CaB6 (Pm-3m), (110) surface, 5.9 Å film / r2SCAN / surface energy per unit area: 3.1 J/m^2
Sn$_3$SeTe$_2$(10$\bar{1}$0) surface (P$\bar{3}$m1), thickness t = 11.3 Å / SevenNet-0 (machine-learned potential) / surface energy per unit area: 0.2 J/m^2
ZrMoS$_4$ (Cm) / r2SCAN+D3(BJ) / cell length a: 5.824 Å / b: 3.361 Å / cell parameter along the c axis: 12.33 Å / density: 4.394 g/cc / nearest-neighbor distance averaged over all atoms: 2.488 Å / mean separation ⟨d⟩ between zirconium and its 6 closest neighbors: 2.527 Å
ordered Sn$_{0.75}$Si$_{0.25}$ (P$\bar{4}$m2) / PBEsol / ρ$_{0λ}$ along c: 8.925 10⁻¹⁶ Ω m²